First-principles data

rhodium incorporated at one Al lattice site 4.7 Å beneath the Al-terminated (001) surface of CuAl₂ (θ) | BEEF-vdW on rescaled rev-vdW-DF2 geometries (remark: the same calculation in rev-vdW-DF2 missed its lab check on pure metals) | reaction energy ΔE for host + Rh(s) → Rh-substituted host + Al(s): -0.93 eV
the Ru vacancy on Al-terminated CsCl-type RuAl(100), ideal cut, lowest-energy termination | RPBE (remark: the same calculation in r2SCAN missed its lab check on pure metals' adatoms; uses lower magnetic states in which it wasn't relaxed) | energy barrier to migration: 2.34 eV | diffusion activation energy Q = E_f + E_m, stoichiometric crystal at 300 °C: 3.71 eV
amorphous oxide of Ga and Zn in the atomic ratio 1:2, O atom (bonded to 2 Ga and 2 Zn; 3.26 Å from the defect) at an O vacancy holding two H (charge +2; as one H on metal and a hydroxyl; the missing O was bonded to 1 Ga and 3 Zn; nearest metals Ga at 1.9 Å, Zn at 1.9 Å, Zn at 2.1 Å, Zn at 2.8 Å and Zn at 3.3 Å) | LAK on r2SCAN geometries (remark: such values missed their lab check; a learned potential made the glass) | C_Q(¹⁷O): 1.94 MHz
SiO2 on Si(001) under 1.5% biaxial tension, Si dangling bond (backed by two Si and one O) (charge 0; spin moment 1 μB; 0.8 Å into the Si from the interface; nearest its centre are Si at 0.0 Å, O at 1.6 Å and Si at 2.3 Å) in a stack | PBEsol on HSE06 geometries (remark: atoms' shifts narrowly missed their lab check; one small model of the interface) | defect-induced O 1s BE shift in the initial-state approximation (one atom, 4.1 Å from the defect center): 0.07 eV